Calculated properties

Within r2SCAN+D3(BJ), ordered AgGaSe1.5Te0.5 (R3m, #160) is found to have a crystallographic density D_x of 5.625 g/cc, an average distance from each atom to its closest neighbor of 2.493 Å, an a-axis lattice constant of 4.025 Å, a c of 45.42 Å and a ⟨d⟩ from the Ag site to its 4 NNs of 2.550 Å.